Simulation summary

TiVGe (I4/mmm) (-0.5% uniaxial strain along [100]) was studied in r²SCAN, where its lattice constant c equals 13.92 Å, its ρ_calc equals 6.341 g/cm³, its average nearest-neighbor distance ⟨dNN⟩ equals 2.579 Å, its shortest Ge–neighbor distance in the first coordination shell equals 2.596 Å, its longest Ge–neighbour distance in the first coordination sphere equals 2.633 Å and its mean transverse strain ε_trans equals 0.235 %. Within r²SCAN, In2GaAl2P5 (I-4m2) (+1.5% shear strain between [110] and [001]) (remark: without LO-TO splitting) is found to have an ω_max(Γ) of 443 cm^-1. Within r²SCAN, La6P4SeS (C2/m) is found to have a ρ_calc of 5.346 g/cm³, an average nearest-neighbor distance ⟨dNN⟩ of 2.983 Å, a lattice parameter a of 22.25 Å, a lattice constant b of 4.273 Å, a lattice constant c of 7.405 Å and an interaxial angle β in the conventional cell of 109.4 degrees. CoAlF5 (Immm) was studied in HSE06, where its mean atomic volume equals 11.7 A^3/atom.